Calculated properties

Task: estimate the RPBE//rev-vdW-DF2 result for H abstraction from adsorbed 1,3-CHD by the Mo(321) surface to form cyclo[CH2CHCHCHCHCH]* and H* (chd: 1,3-cyclohexadiene).
Answer: activation energy from the adsorbed reactant 0.82 eV and TS energy vs. gas-phase reactant -0.86 eV

Q: What does r2SCAN+rVV10//rev-vdW-DF2 give for *NH2N → *NHN + *H over Ru(10-15) (remark: the same calculation in rev-vdW-DF2 missed its lab check)?
A: The activation energy from the adsorbed reactant is 0.68 eV.